- monoclinic Sn₃AgSr₂ in Cm, monoclinic: DFT (PBEsol) cell volume per atom 27.9 Å³/atom
- L12 PtCu₃: DFT (PBEsol) electron-phonon coupling constant λ 0.129, electron MFP at room temperature 28.56 nm
- orthorhombic SnZn₂O₄ in Cmmm, orthorhombic: MACE-MPA-0 (machine-learned potential) lowest zone-center optical phonon frequency (negative if imaginary) 62.52 cm-1
- orthorhombic AlHg₂KS₄ in I222, orthorhombic, P = 0.5 GPa: DFT (r2SCAN) computed minimum direct band gap 2.251 eV
- monoclinic As₂O₂S in C2/c, monoclinic: DFT (PBEsol) computed energy band gap 1.65 eV
- hexagonal Al₄SiC₄, [112̄0] axis strained uniaxially by +1.5%: DFT (PBEsol) energy relative to the unstrained structure 2.417 meV/atom, uniaxial stress (tension positive) 4.560 GPa
- rock salt BaO in Fm3̄m, cubic: PBEsol+SOC computed minimum direct band gap 1.890 eV; vs lab value: smallest direct gap = 3.98 eV (NaCl type, single crystal, 2 K, direct gap at X point)
- rhombohedral VSrF₆ in R3̄m, rhombohedral: r2SCAN-L largest local spin magnetic moment μ_spin 0.940 Bohr magnetons